Computed values

Task: estimate the DFT (LDA) result for rhombohedral YAl3O6 [R3] (-2.4% axial strain in the [0001] direction) (remark: without LO-TO splitting).
Answer: highest optical phonon frequency at Γ 776 1/cm